DFT results

HSE06 ΔSCF on r²SCAN+rVV10 geometries predicts that a surface Hf atom (bonded to 6 O, and to Cl of the adsorbate; 1.1 Å below the adsorbate-free surface's top heavy atom; one of 2 alike) beside intact adsorbed Si2Cl6 on bare (001) surface of monoclinic HfO2 (surface coverage 0.95 nm⁻²) (remark: its lab check passed, but had no case like this; the surface is metastable, as it has a lower form; its calibration, in a metal, may not carry over; at best metastable, as a reacted form is lower; less sure for a transition metal in a compound) has a core-level Hf 4f7/2 binding energy (from the vacuum level of the adsorbate-free surface, calibrated to one measured line) of 22.35 eV.